formula & theory & remark & log10 of the rate constant of the forward reaction in s⁻¹ at 200 °C & log10 of the rate constant of the forward reaction in s⁻¹ at 300 °C & log10 of the rate constant of the forward reaction in s⁻¹ at 400 °C & log₁₀(k_−1/s⁻¹), reverse step, per site with θ = 1 for each reacting adsorbate, T = 300 °C \\
\hline
*C$_{2}$H$_{5}$ → *CH$_{3}$CH + *H on Mo$_{3}$Si(110) (Si-terminated) & harmonic transition-state theory on r²SCAN+rVV10//rev-vdW-DF2 & the same calculation in rev-vdW-DF2 missed its lab check on barriers & 3.8 & 5.3 & 6.4 & 11.0 \\